Simulation summary

1. Ra3(O2)F4 (Immm): r²SCAN+rVV10 net spin moment 0.00 μB/atom
2. PbMnO3 (P1): r²SCAN+rVV10 ΔEf -1.66 eV per atom
3. SnGe4Te5 (R3m): r²SCAN+rVV10 calculated density 6.20 g/cm³, cohesive energy 3.31 eV per atom
4. phosphorus trifluoride (PF3) (P213): r²SCAN+D4 lattice energy 24.4 kJ mol⁻¹, E_latt (no dispersion correction) 11.3 kJ mol⁻¹
5. LuBi3O4Se2 (Amm2): an optimally tuned hybrid (PBE-based) tuned fraction of short-range exact exchange 25.0 %, ⟨r²⟩ − ⟨r⟩² of the Wannier function used for tuning 3.48 Å²
6. VReTcP (I-4): r2SCAN meta-GGA calculated density 11.44 g/cm³, decomposition energy (negative if stable) 40 meV atom⁻¹, cohesive energy 5.96 eV per atom, density of states at the Fermi energy 0.61 per eV per atom
7. YTaNb3N5 (R-3m): r2SCAN meta-GGA net spin moment 0.00 μB/atom
8. Sr2Fe2O5 (P4/mmm): r2SCAN meta-GGA ΔEf -2.37 eV per atom [lab value: Sr2Fe2O5 (Ima2): formation enthalpy = -509.6 kcal/mol (298 K)]
9. CsMgFeF6 (Imma): r²SCAN+U calculated direct band gap 3.80 eV
10. CoAsO4 (P21/c): DFT (PBE) V/N 9.3 Å³/atom
11. Hf2Zr (P6/mmm): r2SCAN meta-GGA calculated density 11.00 g/cm³, cohesive energy 6.07 eV per atom, density of states at the Fermi energy 0.84 per eV per atom
12. Mn2SnOF4 (Imm2): r2SCAN meta-GGA calculated energy gap 2.64 eV
13. RbPdSn3 (P63/mmc): r²SCAN+rVV10 modulus of elasticity in shear 26 GPa, E 67 GPa
14. KOH·4H2O (Cm): r²SCAN+rVV10 net spin moment 0.00 μB/atom
15. cubic rubidium magnesium fluoride: r²SCAN0 calculated energy gap 11.15 eV
16. BeZrN2 (P3m1): r2SCAN meta-GGA net spin moment 0.00 μB/atom
17. aluminum phosphate (AlPO4) (C2): DD-r²SCANH DD-r²SCANH direct–fundamental gap difference Eg,dir − Eg 0.00 eV
18. Nb5O12 (I-4): r2SCAN meta-GGA largest local moment 0.11 Bohr magnetons, Js 0.05 T, magnitude of the spin polarisation of the Fermi-level density of states 91 %, energy gain of the FM state over the most stable alternative spin configuration 18 meV per magnetic atom
19. LiClO4·H2O (C2): r²SCAN+rVV10 calculated direct band gap 6.70 eV
20. Ti2AgZn (P4/mmm): optB86b-vdW V/N 15.8 Å³/atom
21. B3AsS2 (R3m): r2SCAN meta-GGA calculated density 3.33 g/cm³, decomposition energy (negative if stable) 120 meV atom⁻¹, cohesive energy 4.80 eV per atom
22. barium antimonate (BaSb2O6) (P63/mcm): r2SCAN meta-GGA calculated density 5.55 g/cm³, decomposition energy (negative if stable) -158 meV atom⁻¹, cohesive energy 4.73 eV per atom
23. RbBaFe4P4 (P4/mmm): r2SCAN meta-GGA calculated density 4.74 g/cm³, decomposition energy (negative if stable) 13 meV atom⁻¹, cohesive energy 4.13 eV per atom, density of states at the Fermi energy 0.60 per eV per atom
24. Li17Sr2 (P6/mmm): r2SCAN meta-GGA calculated density 1.01 g/cm³, decomposition energy (negative if stable) 25 meV atom⁻¹, cohesive energy 1.58 eV per atom, density of states at the Fermi energy 0.56 per eV per atom